| Compound | Space group | Case | Method | Remark | Result |
|---|---|---|---|---|---|
| Ru(0001) surface with a monolayer of hydrogen adsorbed at fcc hollow sites | - | C atom (in a molecule with no bond to the surface; bonded to 3 H and Si; one of 2 alike) of intact adsorbed SiMe2(NMe2)2, adsorption density 0.99 nm⁻² | RPBE ΔSCF on r²SCAN+rVV10 geometries | not checked against measurements; at best metastable, as a reacted form is lower; the hole is probably overscreened in this small cell; a charge-transfer final state, so the main line may lie higher | work-function-corrected C 1s BE shift (adsorbate-free surface Φ added) relative to C bonded to 3 H and Si in gas-phase Me2Si(NMe2)2 -0.07 eV |
| monoclinic ZrO2 | #14 | (Mg(Zr) + Ta(Zr)) complex, charge 0, spin 1/2, about C1 symmetry, nucleus: O with 1 Mg at 2.18 Å and 2 Zr at 2.20 to 2.26 Å, with the most spin | HSE | this charge is never the stable one | ¹⁷O principal hyperfine coupling constant (smallest in magnitude) 83.3 MHz; principal component of A(¹⁷O) with the second-largest magnitude 84.0 MHz; principal component of A(¹⁷O) with the largest absolute value -299 MHz; A_iso^core(¹⁷O) 109 MHz |
| an N vacancy with added O near the interface of HfO2 on GaN(0001) | - | 1.5 Å into the GaN from interface 1, the Ga face, (0001), of GaN against HfO2 | HSE | one site in one model; not checked against measurements | binding energy of O relative to a free O atom (positive if bound), charge state 0 before and after binding 7.30 eV |
| reaction 2 Ni(acac)2(g) + 7/2 [AlCl3]2(g) + 13/2 H2(g) → Ni2Al3(s) + 4 Al(acac)Cl2(g) + 13 HCl(g) | - | acac: acetylacetonate | rev-vdW-DF2 | this method missed its lab check, putting depositions too far uphill | ΔE_elec of reaction 4.41 eV; free energy change of the reaction at 200 °C, 1 bar of each gas 0.74 eV; free energy change of the reaction at 300 °C, 1 bar of each gas -0.01 eV; free energy change of the reaction at 400 °C, 1 bar of each gas -0.75 eV |
| a single Cr adatom at a B step (with a triangular microfacet) of Ag(111) | - | - | RPBE | the same calculation in r2SCAN+rVV10 missed its lab check on barriers | E_d on the upper terrace (hop mechanism) 0.028 eV; edge-diffusion activation barrier at the lower step edge (hop mechanism) 0.223 eV; interlayer hopping barrier E_a, upper step edge → lower terrace 0.357 eV; excess energy of the hop-down transition state over the terrace-hop transition state 0.316 eV; activation energy for step descent via the exchange mechanism, starting at the upper edge 0.104 eV; E_ES (exchange), descent saddle relative to terrace saddle 0.062 eV |
| hydroxylated (001)-oriented monoclinic HfO2 surface with 7.6 × 10¹⁴ bridging OH/cm² | - | band of the O-H stretch of hydrogen-bonded OH bonded to two Hf (the lower in wavenumber of 2 such; one mode per cell) at the reacting site after the step O-H* + (O)2HfCl2* → (O)3HfCl* + HCl (earlier: HfCl4 binds at O-H and loses Cl as HCl, then the grafted group loses Cl as HCl to another O-H; one surface proton had also moved), 1.1 nm² supercell | r²SCAN+rVV10 | the product may have lower forms | mean bond length ⟨r⟩ of the stretching bonds 1.006 Å; Cartesian IFC between the bonded atoms in the bond direction 29.7 eV/Å²; HB length (H...O) 1.60 Å |
| clean (001)-oriented C54 TiSi2 surface | - | surface Ti atom (bonded to 8 Si, and to P of the adsorbate; 0.1 Å below the adsorbate-free surface's top heavy atom) beside intact adsorbed PCl3, adsorption density 0.64 nm⁻² | r²SCAN+rVV10 | the thin slab distorts; the surface is metastable, as it has a lower form; at best metastable, as a reacted form is lower | distance from Ti to its nearest bonded Si neighbour 2.51 Å; longest Ti–Si bond length 2.93 Å; Ti–P bond length to the adsorbate 2.45 Å |
| α-Ga2O3 (R-3c) with Ti on 3.12% of the Ga sites (1.3×10²¹ cm⁻³) | - | periodic array of neutral dopants, at the undoped r2SCAN lattice, site symmetry 1, no spin-orbit coupling | TASK on r²SCAN geometries | not checked against measurements; another form is close in energy, and other methods may prefer it; other states lie between the host-like edges | calculated E_LUMO − E_HOMO of the doped cell over the sampled k-points 0.350 eV |
| V_O near the interface of an amorphous Al2O3 layer on bixbyite In2O3(001) | - | 0.1 Å into the bixbyite In2O3 from interface 2, at a site bonded to 1 Al + 2 In | HISS | one site in one model; the same calculation in HSE06 missed its lab check | spacing of the (q/q−1) and (q+1/q) charge transition levels, U_eff = ε(q/q−1) − ε(q+1/q), at q = +1 -0.73 eV |
| a-Ga-Zn-O (cation ratio Ga:Zn = 1:1) | - | O atom (bonded to 2 Ga and 1 Zn; 2.67 Å from the defect) at an O vacancy holding two H (charge 0; as two H on metals; the missing O was bonded to 2 Ga and 1 Zn; nearest metals Ga at 1.7 Å, Ga at 2.9 Å, Ga at 3.1 Å, Zn at 3.6 Å and Ga at 3.7 Å) | r²SCAN | such values missed their lab check; a learned potential made the glass; includes a lasting rearrangement of the glass | ¹⁷O quadrupolar coupling constant C_Q 5.37 MHz; electric field gradient asymmetry parameter 0.34 |
| monoclinic HfO2(001) on amorphous SiO2 | - | O atom (bonded to 1 H at 0.97 Å and 2 Hf at 2.00 to 2.30 Å; bonded to the added H; 0.2 Å into the monoclinic HfO2 from the interface) at interstitial H (charge +1; 0.5 Å into the amorphous SiO2 from the interface) in a stack | HSE | one small model of the interface | q_IAO(O) in the ground state -0.73 e |
| AuAl2 | Fm-3m | P trapped at a vacancy of Au | r²SCAN+rVV10 on rescaled r²SCAN geometries | not checked against measurements; the lowest interstitial has a host atom off its site, which may take a high barrier to reach; in the undisturbed crystal it would dissolve less, bind to vacancies more strongly and perhaps move faster | log10 of the vacancy-to-host-atom ratio at which half of the phosphorus is trapped at 100 °C -51.6; log10 of the vacancy-to-host-atom ratio at which half of the phosphorus is trapped at 400 °C -28.5; log10 of the vacancy-to-host-atom ratio at which half of the phosphorus is trapped at 800 °C -17.7 |
| ordered Hf0.5Zr0.5O2 | #7 | (Mg(Hf) + H(i)) complex, M_tot = 0 μ_B at q = +1, M_tot = 1 μ_B at q = 0 | HSE | one charge is never the lowest (negative U) | mass-weighted lattice relaxation ΔQ between the +1 and 0 charge states 5.67 amu^½ Å; maximum ionic displacement between the +1 and 0 charge states 0.97 Å |
| antipolar o-Hf0.5Zr0.5O2 (Pbca) with 6.25% Ca cation substitution compensated by 3.12% vacancies on the O sublattice | - | Hf15Zr15Ca2O62 SQS supercell, one configuration, matched to the polar phase's (001) plane at +2% biaxial strain, own lowest-energy orientation | r²SCAN+rVV10 | - | effective number of nearest neighbors of O 3.4; mean bond distance of O to its bonded neighbours 2.147 Å |
| a-LaAlO3 | - | reaction Al-O + NH3 → Al-NH2 + H-O of one molecule with one Al-O bond, one site chosen for a low-lying TS, bond length 1.78 Å, attacked Al neighbors: 4 O, leaving O neighbors: 2 Al + 2 La, angles to the bond: 99°, 109°, 136° | transition-state theory on r²SCAN+rVV10 | not checked against measurements; a learned potential made the glass; other bonds change too; may be several orders of magnitude too high; the search is unsure in glasses with a metal; no tunnelling or back reaction | log10 rate coefficient (s⁻¹, molecule already at the bond, 25 °C) 9.8 |
| amorphous SiO2 sandwiched between TiN(001) electrodes with 1.7 additional O atoms/nm² | - | Al on N's site (2.0 Å into the amorphous SiO2 from the electrode's outer plane; nearest its centre are Al at 0.0 Å, O at 1.8 Å and O at 1.8 Å) in a stack | PBEsol on r²SCAN geometries | atoms' shifts narrowly missed their lab check; one small model of the interface; atoms move off their sites | defect-induced initial-state O 1s core-level shift for one atom 3.6 Å from the defect center 0.28 eV; defect-induced initial-state N 1s core-level shift for one atom 3.8 Å from the defect center -0.03 eV; defect-induced initial-state O 1s core-level shift for one atom 3.8 Å from the defect center 0.32 eV; defect-induced initial-state Si 2p core-level shift for one atom 4.0 Å from the defect center 0.17 eV |
| COOH adsorbed on Rh(111) precovered with 1.9 (MeCp) per nm² | - | 1.57 nm² cell | r²SCAN+rVV10//rev-vdW-DF2 | the same calculation in rev-vdW-DF2 missed its lab check on clean surfaces; the slab's lower magnetic state isn't used | formation energy (gas-phase references: H2O, CH4, H2) 1.11 eV |
| hydroxylated α-Al2O3(0001), with 15.3 bridging OH per nm² | - | band of the O-H stretch of hydrogen-bonded OH bonded to two Al (one mode per cell) at the reacting site before the step Ru(chd)(CO)3 → Ru(chd)(CO)2* + CO (chd = 1,3-cyclohexadiene), 1.4 nm² cell | GGA-PBEsol | - | mean bond length ⟨r⟩ of the stretching bonds 0.989 Å |
| bcc Mo Σ5 (310)[001] symmetrical tilt grain boundary with Ir impurity | - | areal solute density 1/0.78 nm⁻² | r²SCAN | this method missed its lab check | E_seg at the most favorable segregation site, relative to a substitutional site in bulk Mo (negative if bound) -0.85 eV |
| gaseous HfCpBr3 | - | name: tribromo(cyclopentadienyl)hafnium | binary-encounter-Bethe (BEB) theory on G0W0 levels//ωB97X-D3(BJ) | not checked against measurements | peak total electron-impact ionisation cross-section 28.6 Å²; electron ionization (EI) cross-section peak energy 65 eV |
| wurtzite AlN | - | (Li(Al) + S(N)) complex, charge +2, spin 3/2, about C3v symmetry, nucleus: Al with 3 N at 1.85 to 1.86 Å and 1 S at 2.27 Å, 3.21 Å from the atom with the most spin, mean of 3 alike | PBEsol on HSE06 geometries | the ground state is unsure; the isotropic part lacks core polarization | a_iso(²⁷Al) -0.17 MHz; axial part b of the aluminum-27 hyperfine interaction (A∥ = A_iso + 2b) 0.66 MHz |
| single Co impurity atom in amorphous BN with sp² bonding | - | +1 charge state, Fermi level at the middle of the gap, averaged over supercells using the most stable site in each | r²SCAN | not checked against measurements; the glass is a bond-switching model; the glass settled further in some cells | formation energy in the Co-rich limit (bulk Co reference) 1.57 eV; insertion energy relative to an isolated Co atom -3.05 eV |
| short-circuited W(110)/Hf0.5Zr0.5O2(001)/W(110) capacitor with a polar Pca2_1 film | - | 8 cation planes thick, ordered alloy, bcc W strained to fit the film, abrupt single-domain model, polarization counted from cubic fluorite, with 1/2 O removed for each outermost cation at its top interface, polarized away from the top interface | PBEsol on r²SCAN+rVV10 geometries | not checked against measurements | out-of-plane electric field E_z inside the film (negative if antiparallel to P) 2.6 MV/cm |
| Mn substituting for Cu at the Σ5 (310)[001] symmetric tilt grain boundary in fcc Cu | - | one Mn atom per 0.20 nm² of boundary, pulled along its normal at 0 K with the lateral lattice held, 40-site bicrystal 3.6 Å across at its narrowest with boundaries 12 Å apart, strain counted from the clean bicrystal's length, tension positive | RPBE | not fully relaxed | normal component of stress at 19.5% extension 9.7 GPa; normal component of stress at 21% extension 10.2 GPa |
| Si(111) with an on-top H monolayer (one per top Si) in which I replaces H at an areal density of 0.9 nm⁻² | - | recoil ejection of SiI from the surface, outward momentum normal to the surface imparted to the entire SiI moiety, attached via 3 Si–Si bonds with its Si lying 2.49 Å beneath the topmost atom, 1.15 nm² simulation cell, 0 K | r²SCAN molecular dynamics | this method missed its lab check on differences between elements' cohesive energies; a weaker kick already tears the group apart; the threshold for a recoil of one of its atoms alone could be quite different | recoil ejection threshold 30.0 eV; threshold recoil energy / frozen-atom removal energy 4.74 |
| In-adatom-stabilized clean InN(0001)-(2×2) surface | - | neutral Ca atom on In's site, surface cell area 1.30 nm² | HSE06-D3(BJ)//r²SCAN+rVV10 | r2SCAN+rVV10 missed its lab check; includes a rearrangement of the surface; its electronic state is in doubt; the polar slab has an unscreened field; the reference's carrier lies at the surface, so it depends on that one's depth | E_seg, L5 → adatom position (negative if favorable) 1.27 eV; surface segregation energy from the fifth atomic layer to an adatom-bearing site (negative if favourable) -0.57 eV; surface segregation energy from the fifth atomic layer to a threefold site (negative if favourable) -0.79 eV; segregation energy, E(atomic layer 3) − E(atomic layer 5) 0.02 eV |
| cubic BN (F-43m) with Se on 6.25% of the N sites (5.3×10²¹ cm⁻³) | - | periodic array of neutral dopants, at the undoped r2SCAN lattice, no spin-orbit coupling | HSE06 on r²SCAN geometries | this method missed its lab check | calculated Δ(E_C − E_V) of the pristine host with the same density n of jellium-compensated electrons -0.188 eV; conductivity effective mass of the undoped host with an equal electron concentration in jellium 0.452 m_e; Drude plasma frequency of the pristine host with the same electron concentration and a uniform compensating background 4.03 eV |
| Ni3Si | #221 | interstitial Li (Li(i)) diffusion | RPBE on r²SCAN geometries | not checked against measurements | migration energy in the (001) plane 0.22 eV; migration energy for three-dimensional diffusion 0.56 eV; solution energy at the highest saddle point, relative to bulk Li 3.44 eV |
| ZrC | #225 | Zn diffusion by exchange with a vacancy, on the Zr sublattice, in a pair with one Zr vacancy | PBEsol on r²SCAN geometries | not checked against measurements; a lower path may be missing; activation energies built on it missed their lab check | migration energy for three-dimensional diffusion 4.94 eV; maximum saddle-point energy of the dopant-moving jumps, with the lowest dopant–vacancy pair as zero 3.71 eV |
| pristine GaN(10-10) | - | ordered monolayer of the carboxylic acid C7HF5O2 (R-COOH → RCOO* + H*, R = pentafluorophenyl, H* on a surface anion), coverage 4.06 molecules nm⁻², 2 per surface cell | rev-vdW-DF2 | this kind of calculation missed its lab check | molecular layer thickness, taken as the vertical distance from the uncoated surface's top atom to the layer's top atom, H not counted 7.7 Å |
| clean Ti(0001) surface | - | surface Ti atom (bonded to 2 H and 9 Ti, and to 2 C of the adsorbate; 0.5 Å above the adsorbate-free surface's top heavy atom) beside reacted SiMe3(NHSiMe3) (split into C6H12NSi2 (on Ti) and 7 × H (on Ti)), adsorption density 0.84 nm⁻² | PBEsol ΔSCF on r²SCAN+rVV10 geometries | its lab check passed, but had no case like this; other products may be lower | Ti 2p3/2 binding energy (referenced to the Fermi level, calibrated to one measured line) 454.02 eV; Ti 2p3/2 binding energy shift relative to the substrate peak 0.28 eV |
| thermal ALD of Ni on Ni(111) from Ni(CH2CHCH2)Cp, then H2 | - | doses: 10 Pa for 2 s then 100 Pa for 10 s, with 5 s purges | a mean-field microkinetic model on optB88-vdW//rev-vdW-DF2 (worse than guessing on published processes) | this model missed its lab check; the model has no sink for the precursor's carbon, so any that stays limits growth; self-limited growth | net Ni GPC at 300 °C 2.1 atoms/nm²; net Ni GPC at 400 °C 2.2 atoms/nm² |